Simulation summary

Q: What does HSE06 (partly with r2SCAN force constants) + T-matrix and Boltzmann transport give for the silicon monovacancy (V_Si) in 4H-SiC in #186 (4H polytype, hexagonal (h) Si site, charge +2, no free-carrier scattering, 1e20 defects/cm³) (remark: the same calculation in r2SCAN missed its lab check on dopants that give free carriers; the defect's scattering is probably a little low; the change in the bonds probably reaches beyond the atoms calculated; from a small supercell, whose images affect the defect strongly; a lower structure may have been missed; this charge state may not be the stable one)?
A: The average inverse relaxation time for phonon-defect scattering at 2 THz is 2.2 ns⁻¹, the average inverse relaxation time for phonon-defect scattering at 3 THz is 12 ns⁻¹, the average inverse relaxation time for phonon-defect scattering at 4 THz is 40 ns⁻¹, the average inverse relaxation time for phonon-defect scattering at 6 THz is 210 ns⁻¹, the average inverse relaxation time for phonon-defect scattering at 8 THz is 270 ns⁻¹ and the average inverse relaxation time for phonon-defect scattering at 12 THz is 170 ns⁻¹.

Task: estimate the HSE06 (partly with r2SCAN force constants) + T-matrix and Boltzmann transport result for H on the O site in corundum-type Ga2O3 (charge +1, no free-carrier scattering, 1e20 defects/cm³) (remark: the same calculation in r2SCAN missed its lab check on dopants that give free carriers; the defect's scattering is probably a little low).
Answer: average inverse relaxation time for phonon-defect scattering at 1.5 THz 0.88 ns⁻¹, average inverse relaxation time for phonon-defect scattering at 2 THz 3.3 ns⁻¹, average inverse relaxation time for phonon-defect scattering at 3 THz 39 ns⁻¹, average inverse relaxation time for phonon-defect scattering at 4 THz 47 ns⁻¹, average inverse relaxation time for phonon-defect scattering at 6 THz 44 ns⁻¹ and average inverse relaxation time for phonon-defect scattering at 8 THz 60 ns⁻¹